Simulation summary

According to optB88-vdW//rev-vdW-DF2, the reaction CH2C* → CHC* + H* on Si-terminated tetragonal WSi2(112) (remark: the same calculation in rev-vdW-DF2 missed its lab check; the surface itself rearranges) has an activation energy from the adsorbed reactant of 1.11 eV. At the scalar-relativistic PBE0 level, the manganese–zirconium neutral-atom pair in isolation (head-on impact, CM-frame energies, lowest electronic state obtained) (remark: not checked against measurements) shows a distance of closest approach r0 at E = 1 eV of 1.672 Å, a distance of closest approach r0 at E = 3 eV of 1.555 Å, a distance of closest approach r0 at E = 10 eV of 1.387 Å, a distance of closest approach r0 at E = 30 eV of 1.212 Å, a distance of closest approach r0 at E = 100 eV of 0.993 Å and a distance of closest approach r0 at E = 300 eV of 0.796 Å. According to r2SCAN + Boltzmann transport with a constant mean free path, CdI2-type titanium ditelluride (DFT-r2SCAN optimised crystal structure) (remark: not checked against measurements; without dispersion, so weakly bound layers or chains may lie too far apart; the lattice has imaginary phonons at 295 K in one or more functionals) has a Δρ⊥/ρ0 (orbital, averaged over three axes, Bλ = 100 T·nm) of 1.4 %, a Δρ⊥/ρ0 (orbital, averaged over three axes, Bλ = 1000 T·nm) of 50 %, a three-axis-averaged longitudinal orbital magnetoresistance at Bλ = 100 T·nm of 0.53 % and a three-axis-averaged longitudinal orbital magnetoresistance at Bλ = 1000 T·nm of 13 %. At the r2SCAN+rVV10 level, SiH4/TaC(100), clean surface (associative (non-dissociative) adsorption at 0.78 nm⁻²) (remark: this method missed its lab check) shows a ΔE_ads (negative means binding) of -1.17 eV. At the HSE06 level, Fe in an interstitial position in indium antimonide-I shows a nearest-neighbor Fe-Sb distance (charge state +2) of 2.77 Å and a nearest-neighbor Fe-Sb distance (charge state +1) of 2.69 Å. According to r2SCAN, an O atom (of a hydroxyl; neighbours Zn at 2.01 Å (which has 4 O), In at 2.28 Å (6 O), In at 2.30 Å (5 O); H at 0.987 Å; 0.99 Å from the defect) at interstitial H (charge +1; as a hydroxyl; nearest metals Zn at 2.4 Å, In at 2.6 Å, In at 2.7 Å, Zn at 2.9 Å and Zn at 3.0 Å) in InGaZnO4 quenched into the amorphous state at 3 K ps⁻¹ (remark: such values missed their lab check; a learned potential made the glass) has an electric quadrupole coupling constant C_Q of the O-17 nucleus of -5.00 MHz and a quadrupolar asymmetry parameter ηQ of 0.29. According to HSE06, H substituting for O in B-niobium pentoxide [C2/c] (Wyckoff position 8f, coordinated by 2 Nb at 1.94 Å on average) (remark: this method missed its lab check on levels) has a spectral width of the emission at room temperature (h⁺ capture, initial q = 0) of 0.70 eV. At the PBE0-D3(BJ) level, gaseous GaEt3(PMe3) shows a distance from the central Ga to the ligand C atom of 1.998 Å, a distance from the central Ga to the ligand P atom of 2.501 Å, an intrinsic atomic orbital (IAO) charge of the central Ga atom of 0.58 e and an atoms-in-molecules (AIM) charge of the central Ga atom of 1.25 e. According to B3LYP-D4/C-PCM, the intermediate in the aqueous cleavage of the Si-N bond of Si(NH2)-NH at a corner of the cage Si4(NH)6, whose other corners bear H (a cluster model of silicon nitride) by acid hydrolysis with H3O⁺ (3 further explicit waters, etchant at 1 mol/L, associative path; at this point: adduct) has a r(Si–N_leaving) of 2.036 Å, a d(Si–O) of the new bond of 1.948 Å and a ∠(new bond, bond to LG) of 177 degrees. According to BEEF-vdW on rescaled rev-vdW-DF2 geometries, the O_Ti defect 4.0 Å beneath the Al-terminated (110) surface of Al3Ti (O does not stay on-site when relaxed) (remark: the same calculation in rev-vdW-DF2 missed its lab check on pure metals) has a formation energy of substitutional O on the Ti site relative to H2O(g) − H2(g) and Ti(s) of 1.52 eV. At the ωB97M-V//ωB97X-D3(BJ) level, gaseous CoOI2 (name: diiodooxocobalt) shows an I 5p character of the excess-electron orbital in the relaxed anion of 84 %, a Co 3d character of the excess-electron orbital in the relaxed anion of 11 %, an O 2p character of the excess-electron orbital in the relaxed anion of 5 % and an excess-electron orbital RMS radius (optimised anion) of 2.6 Å. At the PBE0-D3(BJ)//ωB97X-D3(BJ) level, the gas-phase dissociative ionization e⁻ + Hguan → guan + H⁺ + 2 e⁻ (parent molecule: N,N'-diisopropyl-N'',N''-dimethylguanidine, guan: the neutral radical of the N,N'-diisopropyl-2-dimethylamidoguanidinato ligand) shows a minimum energy thermochemically required for the reaction at 0 K of 17.62 eV. According to PBEsol, PdLa [Cmcm] (remark: not checked against measurements) has a (ħω_p,a)² of 22.6 eV², a squared Drude plasma frequency (ħω_p)² along b of 17.4 eV² and a ħ²ω_p² (Drude, E ∥ c) of 29.2 eV². According to RPA@PBEsol//r2SCAN+rVV10, TiCl4 adsorbed on Ge(100)-(2×1), with one Cl on each dimer atom (coverage 0.78 per nm², intact) (remark: not checked against measurements) has a ΔE_ads (negative means binding) of -0.27 eV. At the r2SCAN+rVV10 level, W(CO)6 adsorbed on bare Si(100), with buckled dimers (p(2×2)) (coverage 0.85 per nm², intact) (remark: at best metastable, as a reacted form is lower in r2SCAN+rVV10) shows a shortest bond from adsorbate C to surface Si of 1.96 Å, a shortest bond from adsorbate O to surface Si of 1.83 Å, a largest Δd(C-O) on adsorption of 0.168 Å and a largest Δd(W-C) on adsorption of 0.107 Å. According to r2SCAN+rVV10, the reaction Hf* + F* + H2(g) → HfH* + HF(g) at the added Hf atom (originally bonded to 6 F) on HfF4(100) with one added HfF4 unit (1.52 nm² cell) (remark: not checked against measurements) has a ligand uptake energy (negative = exothermic) of 2.01 eV. According to r2SCAN+rVV10//rev-vdW-DF2, gaseous Zn2(C5Me5)2 in the saturated vapor over solid Zn2(C5Me5)2 (P-1 phase, molecular solid, 2 formula units in each primitive cell) (remark: the same calculation in rev-vdW-DF2 missed its lab check on differences between like compounds; melting and decomposition are ignored; a very soft mode may overstate the entropy and pressure) has a molar fraction at a saturation vapour pressure of 1 Torr of 1. According to PBEsol, wurtzite-structure GaN containing 16.7 at.% magnesium and 16.7 at.% germanium relative to total cations (zero external stress, random alloy modelled by one Ga32Mg8Ge8N48 SQS, no domain walls) (remark: not checked against measurements) has an elastic stiffness C11 of 309 GPa, an elastic stiffness C12 of 118 GPa, an elastic stiffness C13 of 90 GPa, an elastic stiffness C33 of 329 GPa and an elastic stiffness C44 of 83 GPa. At the HSE06+rVV10 on r2SCAN+rVV10 geometries level, lone molybdenum atom on a free-standing one-layer 1H-MoS2 membrane with one missing S atom in the top face (remark: the same calculation in r2SCAN+rVV10 missed its lab check) shows a binding energy at the most stable site, relative to the free atom (positive = bound) of 3.90 eV, a saddle-point energy for passing through, measured from the free-atom limit of -0.26 eV, an energy of the lowest-energy site referenced to the adatom on the pristine sheet of -2.69 eV and a transition-state energy for passing through the sheet, relative to an adatom on the pristine sheet of 0.95 eV. At the r2SCAN+rVV10//rev-vdW-DF2 level, CH2NH* → CH2N* + H* on the Si/Ti-terminated C54-TiSi2(131) surface (lattice parameters a < b < c) (remark: the same calculation in rev-vdW-DF2 missed its lab check) shows an activation energy from the adsorbed reactant of 1.60 eV and an apparent activation energy relative to the gas-phase reactant of -0.84 eV. At the optB88-vdW//PBE0-D3(BJ) level, the gas-phase reaction CH2CHOH → CH2CO + H2 (remark: the same calculation in ωB97M-V missed its lab check on main-group barriers) shows a ΔH‡ at 298 K for one step of 318.6 kJ mol⁻¹. At the transition-state theory on rev-vdW-DF2//r2SCAN+rVV10 level, the reaction Mo(MeCp)(CO)2(NO) → O* + C8H7MoNO2* (Mo(MeCp)(CO)2(NO) = dicarbonyl(methylcyclopentadienyl)(nitrosyl)molybdenum) at a full inhibitor layer of butanethiol (bound by BuSH → C4H9S* + ½ H2; 5.6 per nm²), less one molecule per cell, on clean TiN(100) (supercell area 1.78 nm², p_gas = 10 Pa) (remark: not checked against measurements; an unconfirmed saddle; the product can fall back, so it assumes a further step that takes 1 s; the reference layer relaxed to a lower form; with estimated vibrations) shows a log10 of the net rate per site in s⁻¹ at 150 °C, ignoring competing reactions of -25.1, a log10 of the net rate per site in s⁻¹ at 250 °C, ignoring competing reactions of -22.1 and a log10 of the net rate per site in s⁻¹ at 350 °C, ignoring competing reactions of -21.1. At the DD-RSH-CAM level, K substituting for Si in zincblende GeSi [F-43m] (remark: not converged with the cell's size) shows a trap level Et − Ev (0/+) of 0.36 eV, a trap depth Ec − Et (0/+) of 0.65 eV, a trap level Et − Ev (-/0) of 0.68 eV and a trap depth Ec − Et (-/0) of 0.32 eV. According to r2SCAN-D4//ωB97X-D3(BJ), the gas-phase dissociative ionization e⁻ + InMe(NH3) → In(NH3) + CH3⁺ + 2 e⁻ (remark: not checked against measurements) has a minimum energy thermochemically required for the reaction at 0 K of 12.22 eV. At the LDA level, wurtzite-structure ZnO containing 4.17 at.% lithium and 4.17 at.% boron relative to total cations (zero external stress, random alloy modelled by one Zn44Li2B2O48 SQS, no domain walls) (remark: the same calculation in r2SCAN+rVV10 missed its lab check) shows a d33 of 10.8 pm/V, a d31 of -5.5 pm/V, a d15 of -13.0 pm/V and a d33,f (clamped film, along c) of 5.37 pm/V. At the LAK on r2SCAN geometries level, an In atom (bonded to 7 O; to 6 O without the defect; 3.18 Å from the defect) at interstitial H (charge +1; as a hydroxyl; nearest metals In at 2.7 Å, In at 2.7 Å, In at 2.9 Å, Ga at 2.9 Å and In at 3.0 Å) in amorphous In-Ga-O with In:Ga = 1:1 (remark: such values missed their lab check, which had only other elements; a learned potential made the glass) shows a QCC C_Q for In-115 of -186 MHz. At the RPBE ΔSCF on r2SCAN+rVV10 geometries level, a surface Ru atom (bonded to 6 Al and 4 Ru, and to N of the adsorbate; 0.2 Å above the adsorbate-free surface's top heavy atom) beside intact adsorbed HNEtMe on clean RuAl(110) (θ = 1.00 nm⁻²) (remark: its lab check passed, but had no case like this; its calibration, in a metal, may not carry over) shows an EB(Ru 3d5/2) (EF = 0, calibrated to one experimental line) of 278.88 eV. At the transition-state theory on ωB97M-V//r2SCAN+rVV10 level, MoO2Cl2 adsorbed on a full inhibitor layer of trimethoxy(phenyl)silane (bound by SiPh(OMe)3 + H* → SiC8H11O2* + CH4O; 2.1 per nm²), less one molecule per cell, on amorphous SiO2 with 4.1 OH per nm² (1.45 nm² cell) (remark: not checked against measurements; one patch of a glass that a learned potential made; the reference layer relaxed to a lower form; the slab has a lower form; with estimated vibrations) shows an activation energy of non-dissociative desorption at 400 °C (Arrhenius) of 1.00 eV, a log10 of the rate constant for non-dissociative desorption in s⁻¹ at 250 °C of 8.0, a log10 of the rate constant for non-dissociative desorption in s⁻¹ at 400 °C of 10.2 and a log10 of the rate constant for non-dissociative desorption in s⁻¹ at 550 °C of 11.6. At the transition-state theory on rev-vdW-DF2//r2SCAN+rVV10 level, the reaction [C6H5N]H* + CoCp2 → [C6H5N]Co(C5H5)* + CpH (CoCp2 = bis(cyclopentadienyl)cobalt) at a full inhibitor layer of aniline (bound by aniline → C6H6N* + ½ H2; 2.0 per nm²) on bare Co(0001) (1.47 nm² cell, gas at 10 Pa) (remark: not checked against measurements; a spectator ligand has slipped on or left its metal; its electronic state is in doubt; with estimated vibrations) shows a log10(k/s⁻¹) from the adsorbed state at 250 °C of -5.0. At the harmonic transition-state theory on rev-vdW-DF2 level, cleavage of hydrogen from surface-bound CHOH, with COH and H both staying adsorbed, on Mo3Si(110) terminated by silicon (remark: this method missed its lab check on barriers) shows a log10(k1/s⁻¹), forward step, T = 200 °C of 6.7, a log10(k1/s⁻¹), forward step, T = 300 °C of 7.9, a log10(k1/s⁻¹), forward step, T = 400 °C of 8.9 and a base-10 logarithm of the per-site reverse rate constant in s⁻¹ at 300 °C and unit coverages of 10.4. At the RPBE//r2SCAN+rVV10 level, the etch step *NiBr + *Br → NiBr2(g) (the Ni is an adatom, and takes Br from the terrace) on NiAl(110) with 1.1 Br per nm² on its terrace (0.92 nm² cell) (remark: not checked against measurements) shows an activation energy barrier of 0.07 eV and a reverse activation energy from the adsorbed products of 0.16 eV. At the PBE0-D3(BJ) on r2SCAN+rVV10 geometries level, the reaction Si-O + H2 → Si-H + H-O of one molecule with one Si-O bond in methyl-terminated OSG (SiCOH) with Me/Si = 1.0 (Si22C22O33H66 cell) (bond with the minimum transition-state energy among those sampled) (remark: barely checked against measurements; the glass is a bond-switching model; probably about 0.2 eV too low, to judge by coupled cluster on molecules) shows an activation energy relative to the molecule's lowest-energy state next to the bond of 2.51 eV.